Computed values

Si$_{7}$Ge$_{9}$ (space group P3m1, #156), +1.6% uniaxial strain along [0001] by LDA → V/N 21 A^3/atom